First-principles data

A Zn atom (bonded to 6 O; 3.53 Å from the defect) at interstitial H (charge -1; as a hydroxyl; nearest metals Ga at 2.2 Å, Zn at 2.3 Å, In at 2.4 Å, In at 3.0 Å and In at 3.0 Å) in a-In–Ga–Zn–O with cation ratio In:Ga:Zn = 2:1:1 was studied in r2SCAN (remark: such values missed their lab check; a learned potential made the glass; it may ionize in a larger cell; metals trap two of the electrons, and in HSE06 such forms are almost never as stable as charge +1), where its zinc-67 quadrupolar coupling C_Q equals 10.1 MHz and its EFG asymmetry parameter η equals 0.67.

Substitutional Li on the Al site paired with H in an interstitial position in wurtzite aluminum nitride (No. 186) (charge -1, C3v symmetry, local vibrational mode: the highest of 2, mainly a stretch of N-H) was studied in r2SCAN, where its ν_harm equals 3578 cm⁻¹, its ω_harm (defect H → D) equals 2602 cm⁻¹ and its harmonic wavenumber after ¹⁴N → ¹⁵N isotope substitution at an N site 1.01 Å from the defect H atom equals 3571 cm⁻¹.

A Mo atom (in F5Mo; bonded to 5 F, and to O of the surface) of reacted MoF6 (split into F5MoO (with O from the slab, on In) and F (on In)) on fluorinated bixbyite In2O3(111) surface (3.4 bridging F/nm²) (areal coverage of 0.56 per square nanometer) was studied in r2SCAN ΔSCF on r2SCAN+rVV10 geometries (remark: not checked against measurements; other products may be lower; less sure, as electrons probably drifted into a level that the hole pulls down; less sure for a transition metal in a compound), where its Mo 3d5/2 BE shift from Mo with 6 bonded F neighbors in MoF6 vapor equals -4.23 eV and its final-state contribution to the Mo 3d5/2 core-level shift relative to Mo bonded to 6 F in gas-phase MoF6 equals -2.47 eV.

Within r2SCAN+rVV10, antipolar orthorhombic (Pbca) HfO2 with Lu on 6.25% of the cation sites and compensating vacancies on 1.56% of the O sites (clamped to the polar phase's (001) plane at -2% biaxial strain, in its own lowest orientation, one quasi-random Hf30Lu2O63 cell) is found to have a mean qB(Lu) of 2.20 e, a mean qB(Hf) of 2.73 e and a mean qB(O) of -1.37 e.

Within TASK, nitrogen on the oxygen site near the interface of a-Al2O3 on a-InGa3Zn2O8 (2.5 Å from interface 1 in a-InGa3Zn2O8, coordinated by 2 Ga and 2 Zn) (remark: one site in one model; a metastable level in HSE06; the glass itself may hold the carrier; includes a wider rearrangement of the stack; the same calculation in HSE06 missed its lab check) is found to have a thermodynamic charge-state transition energy (+1/0) measured from the valence band top of amorphous InGa3Zn2O8 of 0.72 eV.

Within r2SCAN+rVV10, a surface Ru atom (bonded to 9 Ru, and to F of the adsorbate; 1.2 Å below the adsorbate-free surface's top heavy atom) beside intact adsorbed CF2 on Ru(0001)-(2×2) with 0.25 ML of O in hcp sites (areal coverage of 0.99 per square nanometer) (remark: at best metastable, as a reacted form is lower) is found to have a Ru-Ru bond length (min) of 2.55 Å, a longest Ru–Ru bond length of 2.72 Å and a surface–adsorbate Ru–F bond length of 2.40 Å.

An In atom (bonded to 6 O at 2.10 to 2.24 Å) in indium gallium oxide (amorphous, 2 In per 1 Ga) (pristine, quenched model 3) was studied in r2SCAN with semicore states (remark: such values missed their lab check, which had only other elements; a learned potential made the glass), where its QCC C_Q for In-115 equals 136 MHz.

Within r2SCAN on an unrelaxed geometry taken from a crystal, gaseous Ni(hfac)2(MeCN)2 (from the crystal with space group Cmce, 2 formula units per primitive cell) is found to have an E(S = 0) − E(S = 1) of 178 kJ mol⁻¹.

P at the Σ11 (332)[1-10] symmetric tilt grain boundary in fcc Cu (one solute atom per 1.20 nm²) was studied in r2SCAN (remark: this method missed its lab check), where its segregation energy at the preferred site with respect to the substitutional position in bulk Cu (negative = exothermic) equals -0.57 eV.

Within PBE0-D3(BJ)//ωB97X-D3(BJ), the vapor-phase ligand metathesis of RuOF4 with Al(CH3)2Cl giving RuOClF3 and Al(CH3)2F (remark: not checked against measurements) is found to have a H(products) − H(reactants) at 298 K of -61.4 kJ mol⁻¹.

the gas-phase abstraction Ga(C2H5)3 + F → Ga(CH3CH)(C2H5)2 + HF was studied in PW6B95-D3(BJ)//ωB97X-D3(BJ) (remark: the same calculation in ωB97M-V missed its lab check on activation energies; the saddle lies below the separated products), where its activation enthalpy at 298 K relative to the separated reactants on the doublet surface equals -187.4 kJ mol⁻¹.

Brittle cleavage along a (100) sheet of Ag solutes occupying Mo lattice sites in molybdenum (No. 229) (1 Ag per 4 primitive in-plane unit cells (planar density 2.52 × 10¹⁴ cm⁻²), electrically neutral cell, fracture plane between layers initially 1.58 Å apart) was studied in PBEsol on rescaled r2SCAN geometries (remark: the same calculation in r2SCAN missed its lab check; may be of another magnetic state), where its change in relaxed work of separation per Ag atom (bulk-to-surface segregation energy, negative if embrittling) equals -2.81 eV and its relative change in relaxed W_sep vs. the pure crystal equals -16.2 %.

Within DD-PBE0 on HSE06 geometries, substitutional Al on the Si site paired with substitutional vanadium on the Si site in 4H-silicon carbide (4H polytype, charge -1, spin 1/2, on the hexagonal site of Si and the quasi-cubic site of Si, about Cs symmetry, nucleus: Si with 4 C at 1.84 to 1.90 Å, 3.11 Å from the atom with the most spin, mean of 2 alike) is found to have a Voronoi spin population of the atom of 0.007 electrons.

Within RPBE//rev-vdW-DF2, the reaction Hf(N(CH3)2)2(NH3)* → Hf(HN(CH3)2)(N(CH3)2)(NH2)* on Hf/N-terminated HfN(100) (remark: this method puts whole depositions too far uphill) is found to have a ΔEr (each adsorbed species calculated separately) of -0.30 eV.

Within ωB97M-V/SMD//B3LYP-D4, the first intermediate (IM1) of the aqueous Si(OH)F2-OSiH3 + H3PO4 reaction (Si–O cleavage, SiO2 cluster model) (no further explicit waters, etchant at 1 mol/L, associative path; at this point: adduct) is found to have a Wiberg bond order (WBO) of the silicon–oxygen bond to the leaving group of 0.71, a central Si atomic charge (IAO) of 1.99 e and an IAO atomic charge on the departing O atom of -1.02 e.

a bilayer of GaSe-type Ga2SeTe (Se-Ga-Ga-Te from the bottom) on SnSe2 in AbC AccA stacking (sites lettered from the bottom, anions in capitals, strained to a common lattice) was studied in rev-vdW-DF2 (remark: not checked against measurements; rough, as the gap is nearly or fully closed; sensitive to the choice of valence shells), where its interlayer spacing d (between the facing atomic planes) equals 3.084 Å.

Within PBEsol, the band of the bend of CH bonded to two C and Hf (the 2nd highest in wavenumber of 6 such; 2 modes per cell) at the reacting site after the step O-H* + HfCp2Cl2 → O-Hf(C5H5)2Cl* + HCl on hydroxylated m-HfO2(-111) with 2.3 terminal and 2.3 bridging OH groups per nm² (1.3 nm² per periodic cell) (remark: not checked against measurements; the product may have lower forms) is found to have an infrared intensity I⊥ (per cell, field perpendicular to the surface plane) of 0.1 km/mol.

Within HSE06 ΔSCF on r2SCAN+rVV10 geometries, an O atom (in HO4Ru; bonded to Ru, and to 2 Si of the surface) of reacted RuO4 (split into HO3Ru (with H from the slab, on Si) and O (on Si)) on Si(110), with one H on each top Si atom (coverage 0.80 per nm²) (remark: its lab check passed, but had no case like this; other products may be lower) is found to have an O 1s binding energy (referenced to the vacuum level of the adsorbate-free surface, calibrated to one measured line) of 535.74 eV.

An In atom (bonded to 5 O; to 6 O without the defect; 2.45 Å from the defect) at an O vacancy holding one H (charge -1; as H on metal; the missing O was bonded to 3 In and 1 Zn; nearest metals In at 2.1 Å, Zn at 2.3 Å, In at 2.4 Å, In at 2.4 Å and In at 3.1 Å) in a-In–Ga–Zn–O with cation ratio In:Ga:Zn = 1:3:6 was studied in r2SCAN (remark: such values missed their lab check, which had only other elements; a learned potential made the glass; it may ionize in a larger cell; metals trap two of the electrons, and in HSE06 such forms are almost never as stable as charge +1), where its QCC C_Q for In-115 equals -171 MHz and its EFG asymmetry parameter η equals 0.73.

Ti diffusion along the Σ5 (310)[001] symmetric tilt grain boundary in bcc W was studied in PBEsol (remark: the same calculation in r2SCAN missed its lab check), where its activation energy Q for diffusion parallel to [001], incl. any defect formation equals 3.66 eV, its activation energy Q for diffusion parallel to [1-30], incl. any defect formation equals 3.66 eV, its change in diffusion activation energy from bulk to boundary (direction of lowest activation energy) equals -1.63 eV and its activation enthalpy of s·δ·Dgb relative to volume diffusion, lowest-energy direction equals -1.54 eV.

Within PBEsol, interfacial diffusion of Cu at the Rh(111)/β-Si3N4(0001) coincidence interface (25:3 supercell match, relative rotation 30°, with the strain (2% and 2%) applied to Si3N4) (remark: the same calculation in r2SCAN missed its lab check; an idealized interface) is found to have an activation energy Q for diffusion parallel to [-101], incl. any defect formation of 2.97 eV, an activation energy Q for diffusion parallel to [1-21], incl. any defect formation of 2.97 eV, a change in diffusion activation energy from bulk to boundary (direction of lowest activation energy) of -0.81 eV and an activation enthalpy of s·δ·Dgb relative to volume diffusion, lowest-energy direction of -1.39 eV.

Within HSE06, As on Se's site in zinc-blende ZnSe (F-43m) (in its lowest form at each charge) (remark: not checked against measurements) is found to have a relaxation volume (charge state -1, electron reservoir at the VBM) of 0.6 Å³, a V_rel (q = -1, EF = CBM) of -10.9 Å³, a ∂E^f/∂ε_biax, (001) plane, tensile ε > 0, q = -1, EF = VBM of -2 meV/% and a dE_f/dε (uniaxial stress ∥ [110], tensile ε > 0, q = -1, EF = E_VBM) of -1 meV/%.

Within LAK on r2SCAN geometries, an O atom (bonded to 4 In; 3.42 Å from the defect) at interstitial H (charge -1; as H on metal; nearest metals In at 1.8 Å, In at 3.1 Å, In at 3.4 Å, In at 3.5 Å and In at 3.5 Å) in a-In–Ga–Zn–O with cation ratio In:Ga:Zn = 4:1:1 (remark: such values missed their lab check; a learned potential made the glass; usually not the lowest form at this charge) is found to have a ¹⁷O QCC (C_Q) of 3.30 MHz.

gaseous SnEtCl3 (name: trichloro(ethyl)tin) was studied in G0W0@ωB97X-D3(BJ)//ωB97X-D3(BJ) (remark: not checked against measurements), where its electron binding energy of occupied level 14, numbered downward from the highest with degenerate levels taken together equals 25.0 eV and its electron binding energy of occupied level 15, numbered downward from the highest with degenerate levels taken together equals 25.6 eV.

The etch step (*Ge)(*GeH)2Ge• + Cl2(g) → (*Ge)(*GeH)2GeCl + Cl(g) (the dangling bond taking Cl from Cl2) on H/Ge(110) at a coverage of one H on every top-layer Ge atom (A_cell = 1.36 nm²) was studied in HSE06-D3(BJ)//r2SCAN+rVV10 (remark: not checked against measurements; other bonds change too; without the halogen atom's spin-orbit coupling), where its overall reaction energy (isolated reactants to isolated products) equals -1.24 eV and its energy of the adsorbed products relative to the separated reactants equals -2.72 eV.

Within B3LYP-D4/C-PCM with no outer waters, [Co(C2O4)2(H2O)2]- in aqueous media (octahedral, singlet, ligand bound by 4 carboxyl O; ligand, in any protonation state: oxalate) is found to have a maximum harmonic frequency ω_max of 3786 cm⁻¹.

Within PBE0-D3(BJ) on r2SCAN+rVV10 geometries, one N2 molecule in a-LaAlO3 (at the bottleneck of one simulation cell, centered 1.44 Å from the nearest atom of the unperturbed glass, shortest guest–host contact N···O 2.56 Å) (remark: not checked against measurements; a learned potential made the glass; bonds of the glass change; what the saddle joins is unconfirmed; the barrier is only a lower bound for its path; a lower path may be missing; the top is approximate, as no saddle converged) is found to have a percolation barrier for permeation through the glass, measured from the free gas of 2.92 eV.

Within r2SCAN, a Zn atom (bonded to 4 O; to 5 O without the defect; 3.94 Å from the defect) at interstitial H (charge +1; as a hydroxyl; nearest metals Ga at 2.4 Å, Zn at 2.5 Å, Zn at 2.5 Å, Zn at 2.7 Å and Zn at 2.7 Å) in gallium zinc oxide (amorphous, 1 Ga per 2 Zn) (remark: such values missed their lab check; a learned potential made the glass; includes a lasting rearrangement of the glass) is found to have a zinc-67 quadrupolar coupling C_Q of -15.4 MHz and an EFG asymmetry parameter η of 0.73.

Within r2SCAN+rVV10, the band of the C-O stretch of CO bonded to Ru (the higher in wavenumber of 2 such; one mode per cell) at the reacting site after the step O-H* + RuCpEt(CO)2 → O-Ru(C5H5)(CO)2* + C2H6 on SiO2(101) (α-cristobalite, 4.9 single silanols/nm²) (1.6 nm² per periodic cell) (remark: such values missed their lab check in r2SCAN+rVV10; the product may have lower forms) is found to have a ν̃_harm of 2098 cm⁻¹ and an ω_harm (D in place of H) of 2098 cm⁻¹.

Na-substituted CdTe (F-43m, 6.25% Na occupancy on the Cd site, 9.0×10²⁰ cm⁻³) (regular array of uncharged dopant atoms, r2SCAN+rVV10-optimized cell of the undoped host, spin-orbit effects omitted) was studied in LAK on r2SCAN geometries (remark: not checked against measurements), where its VBM shift upon doping, with host-core alignment equals 0.067 eV, its valence-band-edge spectral weight after doping equals 97 %, its Na character at the top of the valence band equals 0.1 %, its ΔEC on doping (host-core aligned) equals 0.184 eV, its band-unfolding weight of the CBM state equals 94 % and its sodium character of the conduction band edge equals 0.4 %.

The reaction Te-O + NH3 → Te-NH2 + H-O of one molecule with one Te-O bond in a-TeO2 (for one representative 1.99 Å Te–O bond, attacked Te coordinated by 4 O, leaving O by 2 Te, Te–O–Te angle 123°) was studied in PBE0-D3(BJ) on r2SCAN+rVV10 geometries (remark: barely checked against measurements; a learned potential made the glass; other bonds change too; probably about 0.2 eV too low, to judge by coupled cluster on molecules; includes the molecule's move from another atom, where it may react more easily; the attacked bond doesn't fully break), where its Ea (from the molecule's lowest state next to the bond) equals 1.55 eV.

Within r2SCAN, Y migration by the vacancy mechanism in Mo3Si (Pm-3n) (on Mo's site, paired with a vacancy of Mo) (remark: not checked against measurements; activation energies built on it missed their lab check) is found to have a migration energy along [010] of 4.54 eV, an upper limit on the migration energy for diffusion in all three dimensions of 4.62 eV and a peak energy of the highest impurity–vacancy exchange step, measured from the most strongly bound impurity–vacancy pair of 4.54 eV.